Within rev-vdW-DF2, the elementary step *SiHF → *SiH + *F on the Si/Ti-terminated (131) facet of TiSi₂ (C54 structure, a < b < c) (remark: this method missed its lab check; the saddle is mainly another motion than the bond's breaking) is found to have an activation energy (E_a) relative to the adsorbed reactant state of 0.19 eV.
Within optB88-vdW//rev-vdW-DF2, the formation of CF₂C(O)CHC(CF₃)O* and F* from an adsorbed hfac ligand on the Cu(111) facet (hfac: hexafluoroacetylacetonate) (remark: the same calculation in rev-vdW-DF2 missed its lab check) is found to have an activation energy (E_a) relative to the adsorbed reactant state of 0.87 eV.
CH₂CCH₂* dissociation to CH₂CCH* + H* at the (111) surface of iridium was studied in r2SCAN+rVV10//rev-vdW-DF2 (remark: the same calculation in rev-vdW-DF2 missed its lab check), where its activation energy (E_a) relative to the adsorbed reactant state equals 0.37 eV and its transition-state energy referenced to the vapor-phase reactant equals -2.65 eV.
Within r2SCAN+rVV10//rev-vdW-DF2, CoCl* → Co* + Cl* on CoSi(100) (Co/Si termination) (remark: the same calculation in rev-vdW-DF2 missed its lab check; the energy of spin polarization is rev-vdW-DF2's; the slab's lower magnetic state isn't used) is found to have an activation energy (E_a) relative to the adsorbed reactant state of 0.92 eV.
the reaction Co(CH2CHCH2)(CO)* → Co(CO)* + CH2CHCH2* on Co(0001) was studied in r2SCAN+rVV10//rev-vdW-DF2 (remark: the same calculation in rev-vdW-DF2 missed its lab check; DFT didn't follow the whole path), where its activation energy (E_a) relative to the adsorbed reactant state equals 0.85 eV.
the reaction MoBr3* → MoBr2* + Br* on Si-terminated tetragonal MoSi2(112) was studied in optB88-vdW//rev-vdW-DF2 (remark: the same calculation in rev-vdW-DF2 missed its lab check), where its activation energy (E_a) relative to the adsorbed reactant state equals 0.07 eV.
Within r2SCAN+rVV10//rev-vdW-DF2, SiCl₃F* ⟶ SiCl₃* + F* at the Si-terminated (011) facet of PtSi (lattice constants b < a < c) (remark: the same calculation in rev-vdW-DF2 missed its lab check) is found to have an activation energy (E_a) relative to the adsorbed reactant state of 0.99 eV and a transition-state energy referenced to the vapor-phase reactant of 0.57 eV.
Within optB88-vdW//rev-vdW-DF2, the reaction Ru(acac)(CO)* → Ru(acac)* + CO* on Ru(0001) (acac: acetylacetonate) (remark: the same calculation in rev-vdW-DF2 missed its lab check) is found to have an activation energy (E_a) relative to the adsorbed reactant state of 0.27 eV.
the loss of one H atom from adsorbed CH₃CH(CH₃)NCHCHNC(CH₂)CH₃ to the Al/Ni-terminated NiAl(110) surface, leaving CH₃CH(CH₃)NCHCHNC(CH)CH₃* and H* was studied in optB88-vdW//rev-vdW-DF2 (remark: the same calculation in rev-vdW-DF2 missed its lab check), where its activation energy (E_a) relative to the adsorbed reactant state equals 0.59 eV and its transition-state energy referenced to the vapor-phase reactant equals -1.85 eV.
the decomposition of adsorbed SiHOCH(CH₂N(CH₃)₂)(CH₃) to adsorbed dmap and adsorbed SiH on the Ni/Si-terminated (111) surface of NiSi (dmap: 1-dimethylamino-2-propoxide) was studied in rev-vdW-DF2 (remark: this method missed its lab check; the surface itself rearranges; the saddle has no imaginary mode on a rigid slab; the barrier may be too low, as DFT didn't follow the whole path), where its activation energy (E_a) relative to the adsorbed reactant state equals 0.02 eV.
Within RPBE//rev-vdW-DF2, CH₃C(O)CHC(CH₂)O* → CH₃C(O)CHCCH₂* + O* on the Si-terminated NiSi₂(111) surface (remark: the surface itself rearranges) is found to have an activation energy (E_a) relative to the adsorbed reactant state of 0.61 eV.
Within r2SCAN+rVV10//rev-vdW-DF2, CHC* → CH* + C* on the Mo/N-terminated β-Mo₂N(001) surface (remark: the same calculation in rev-vdW-DF2 missed its lab check; the saddle has no imaginary mode on a rigid slab; a much lower path may exist) is found to have an activation energy (E_a) relative to the adsorbed reactant state of 1.64 eV.
Within RPBE//rev-vdW-DF2, MoOF* dissociation to MoF* + O* at the (111) surface of molybdenum is found to have an activation energy (E_a) relative to the adsorbed reactant state of 0.75 eV.
Within RPBE//rev-vdW-DF2, CH₃CH₂I* dissociation to CH₂CH₂I* + H* at the (110) surface of tungsten (remark: further bonds break past the saddle) is found to have an activation energy (E_a) relative to the adsorbed reactant state of 0.27 eV and a transition-state energy referenced to the vapor-phase reactant of -0.24 eV.
CH₃C(CH₃)OH* dissociation to CH₃C(CH₃)O* + H* at the (111) surface of rhodium was studied in optB88-vdW//rev-vdW-DF2 (remark: the same calculation in rev-vdW-DF2 missed its lab check), where its activation energy (E_a) relative to the adsorbed reactant state equals 0.74 eV.
CH₃N(CH₂)CH₂* → CH₃N(CH)CH₂* + H* on the Al-terminated RuAl(100) surface was studied in optB88-vdW//rev-vdW-DF2 (remark: the same calculation in rev-vdW-DF2 missed its lab check), where its activation energy (E_a) relative to the adsorbed reactant state equals 1.22 eV.
the elementary step cyclo[CH(SiCl₂)CHCHCHCH]_ads → cyclo[CH(SiCl)CHCHCHCH]_ads + Cl_ads at the Si-terminated Mo₃Si(110) surface was studied in rev-vdW-DF2 (remark: this method missed its lab check), where its activation energy (E_a) relative to the adsorbed reactant state equals 0.49 eV.
Within RPBE//rev-vdW-DF2, the reaction NH2* → NH* + H* on Si-terminated ZrSi2(021) (axes c < a < b) is found to have an activation energy (E_a) relative to the adsorbed reactant state of 1.39 eV.
Within RPBE//rev-vdW-DF2, the elementary step BN* → B* + N* on the Ru/Si-terminated (110) surface of RuSi in the CsCl structure (remark: the surface itself rearranges; only an estimate, as no saddle converged) is found to have an activation energy (E_a) relative to the adsorbed reactant state of 1.55 eV.
Within optB88-vdW//rev-vdW-DF2, the reaction CH2CHC* → CHCHC* + H* on Sc/Si-terminated ScSi(010) (axes c < a < b) (remark: the same calculation in rev-vdW-DF2 missed its lab check) is found to have an activation energy (E_a) relative to the adsorbed reactant state of 0.85 eV.
the loss of one H atom from adsorbed CHNH to the Co/Si-terminated CoSi₂(110) surface, leaving CNH* and H* was studied in optB88-vdW//rev-vdW-DF2 (remark: the same calculation in rev-vdW-DF2 missed its lab check), where its activation energy (E_a) relative to the adsorbed reactant state equals 1.48 eV.
Within rev-vdW-DF2, the reaction Ta(NH3)Cp(CO)2* → Ta(NH3)Cp(CO)* + CO* on N-terminated ε-TaN(10-11) (remark: this method missed its lab check; a bond is so stretched that an adsorbate may be little more than its pieces; a pose with a barely broken bond is lower; the barrier may be far too high, as the path may not begin at the reactant's lowest pose; an earlier saddle may be higher) is found to have an activation energy (E_a) relative to the adsorbed reactant state of 0.32 eV.
Within optB88-vdW//rev-vdW-DF2, HN(CH₃)₂* → N(CH₃)₂* + H* on the Si-terminated Mo₅Si₃(110) surface (remark: the same calculation in rev-vdW-DF2 missed its lab check) is found to have an activation energy (E_a) relative to the adsorbed reactant state of 0.86 eV and a transition-state energy referenced to the vapor-phase reactant of -0.28 eV.
Ta(CO)* dissociation to Ta* + CO* over Si-terminated TaSi₂(10-12) was studied in optB88-vdW//rev-vdW-DF2 (remark: the same calculation in rev-vdW-DF2 missed its lab check; the surface itself rearranges), where its activation energy (E_a) relative to the adsorbed reactant state equals 1.27 eV.